Calculated properties

MgCaSrH6 (P3m1) by DFT (PBEsol) (remark: without LO-TO splitting) → ω_max(Γ) 1339 1/cm
SnPb3S3Te (Amm2) by PET-OMAD-S (machine-learned potential) (remark: without LO-TO splitting) → ω_max(Γ) 207 1/cm
PtPd3Mo4 (Fmm2) by MACE-MPA-0 (machine-learned potential) (remark: without LO-TO splitting) → ω_max(Γ) 214 1/cm
Y2CoPt (P4/mmm) by DFT (PBEsol) (remark: without LO-TO splitting) → ω_max(Γ) 218 1/cm
C3S8 (P-1), pressure: 3 GPa by rVV10 (remark: without LO-TO splitting) → ω_max(Γ) 1405 1/cm
In3Ga3P5As (P3m1) by DFT (PBEsol) (remark: without LO-TO splitting) → ω_max(Γ) 369 1/cm
AuRuMn2Sb2 (P-4m2) by MACE-MPA-0 (machine-learned potential) (remark: without LO-TO splitting) → ω_max(Γ) 195 1/cm
TaYMgBaO6 (F-43m) by DFT (PBEsol) (remark: without LO-TO splitting) → ω_max(Γ) 844 1/cm
BaB2O4 (barium borate) (R3c), [0001] axis strained uniaxially by -1% by DFT (PBEsol) (remark: without LO-TO splitting) → ω_max(Γ) 1519 1/cm
BiPbTe3 (P-31m) by MACE-MPA-0+D3(BJ) (machine-learned potential) (remark: doubtful: it relaxed to a cell whose proportions differ from the given one's by over 8%; without LO-TO splitting) → ω_max(Γ) 132 1/cm
Sn2PdIr2MnTi2 (P-4m2) by PET-OMat-S (machine-learned potential) (remark: without LO-TO splitting) → ω_max(Γ) 256 1/cm
PdZrSi (P6_3mc) by PET-OMat-S (machine-learned potential) (remark: without LO-TO splitting) → ω_max(Γ) 317 1/cm